First-principles data

With r2SCAN+rVV10, we obtain for HgSn2 (I4/mmm) a volume of 26.4 Å³/atom.
Calculations on BaMg2Sb2 (P-3m1) with HSE06 yield a theoretical least direct gap of 2.15 eV.
Calculations on ZnBe4S5 (Cm) with HSE06 yield a theoretical least direct gap of 4.21 eV, a density of 2.84 g/cm³ and an energy above competing phases of 22 meV/atom.
Calculations on Sr6MgCd (P4/mmm) (wavelength: 633, thickness: 10) with r2SCAN, for the best-conducting or the mean polarisation yield an energy of the lowest plasmon for the best-conducting or the mean polarisation of 8.09 eV.
With PBE0, we obtain for Ag4PbSI4 (P3m1) a volume of 33.7 Å³/atom.
Calculations on LiBe3AlS5 (Pna21) with r2SCAN (remark: without LO-TO splitting) yield a highest zone-center phonon frequency of 616 cm-1.
With r2SCAN, we obtain for LuMgNiIn4 (P4/mmm) a net magnetic moment of 0.00 μB/atom.
With r2SCAN+rVV10, we obtain for BaLaAgCl6 (P3) (remark: without LO-TO splitting) a highest zone-center phonon frequency of 236 cm-1.
Calculations on Cs3Ta3O6(BO3)2 (P31m) with r2SCAN+rVV10 yield a theoretical band gap of 3.18 eV.
With r2SCAN, of the electrons alone, we obtain for ZrO(SO4) (Cmc21) a birefringence of 0.096 and a refractive index of 1.681.
Calculations on Ba3Au2Bi2 (R3m) with r2SCAN+rVV10 yield a formation energy of -0.86 eV/atom.
With r2SCAN+rVV10, we obtain for MgAgGe (P4/nmm) a volume of 18.7 Å³/atom.
With r2SCAN, we obtain for ThRe2SiC (Cmcm) a net magnetic moment of 0.00 μB/atom.
With r2SCAN, we obtain for SrMgPd (Pnma) a width of the hyperbolic range of photon energy of 0.00 eV, a chroma C* of 8, a lightness L* of 83, a redness a* of 0.00, a yellowness b* of 8 and a least plasma energy over polarisations of 3.51 eV.
With PBEsol, we obtain for LiSrTl (P63/mmc) a formation energy of -0.29 eV/atom.
With r2SCAN+rVV10, we obtain for cadmium chloride (CdCl2) (R-3m) (remark: without LO-TO splitting) a highest zone-center phonon frequency of 233 cm-1.
With HSE06, we obtain for Rb2ZnS2 (Ibam) a theoretical band gap of 3.73 eV.
Calculations on Y6B7F6 (Amm2) (spin polarization neglected) with r2SCAN+rVV10 yield a volume of 13.3 Å³/atom.
Calculations on MoBeSi (P4/nmm) with r2SCAN yield a density of 5.68 g/cm³, a cohesive energy of 4.52 eV/atom and a states at Fermi level of 0.595 per eV per atom.
Calculations on LiPt2Zn (Fm-3m) with r2SCAN yield a phonon-limited resistivity at 300 K along the best direction in r2SCAN of 4.23 μΩ cm, a ratio of the highest to the lowest resistivity by direction in r2SCAN of 1, a phonon-limited resistivity at 77 K by Ziman's formula of 0.82 μΩ cm, a rise of the phonon-limited resistivity with temperature at 300 K in r2SCAN of 0.358 % per K, a Drude lifetime of the electrons at 300 K in r2SCAN of 24.1 fs and a plasma energy in r2SCAN of 6.94 eV.
With r2SCAN, we obtain for BaPr2ZnS5 (I4/mcm) a lattice thermal conductivity in its best direction at 300 K by the Boltzmann equation in r2SCAN of 1.39 W/(m K), a free path beyond which half of the heat is carried at 300 K by the Boltzmann equation in r2SCAN of 17.7 nm, a mean lattice thermal conductivity with one isotope of each element at 300 K by the Boltzmann equation in r2SCAN of 1.39 W/(m K) and a share of the heat-carrying phonons' scattering that is by four-phonon collisions at 300 K by the Boltzmann equation in r2SCAN of 9 %.
With r2SCAN, we obtain for LiRhAl2 (Fm-3m) a phonon-limited resistivity at 300 K of 8.7 μΩ cm.
Calculations on thallium manganese fluoride (TlMnF3) (Pm-3m) with r2SCAN yield a formation energy of -2.54 eV/atom.
With PBEsol, we obtain for MgRhSi (Pnma) a net magnetic moment of 0.00 μB/atom.